{"formula": "RuCp2 adsorbed on a free monolayer of MoS2", "case": "coverage 0.72 × 10¹⁴ cm⁻², molecular state", "xc": "r2SCAN+rVV10", "nearest nonbonded approach of adsorbate C to surface S [angstrom]": 3.40}